Simulation summary

- monoclinic hafnium oxide, fluorine-on-oxygen substitution adjacent to a lutetium-on-hafnium substitution, defect charge 0, O site with CN = 3, host d(O–Hf) = 2.04–2.14 Å: DFT-r2SCAN net atomic charge from Bader analysis for one O atom 3.1 Å from the center of the defect -1.31 e, average partial charge from Bader analysis of 2 oxygen atoms 3.3 Å away from the defect center -1.36 e, net atomic charge from Bader analysis for one O atom 3.4 Å from the center of the defect -1.36 e, mean Bader charge on the 2 O atoms in the lower-valued of 2 groups at 3.6 Å from the defect centre -1.33 e, q<sub>Bader</sub>(O) for one atom 3.6 Å from the defect center (higher of 2 distinct values at this distance) -1.30 e, net atomic charge from Bader analysis for one O atom 4.8 Å from the center of the defect -1.35 e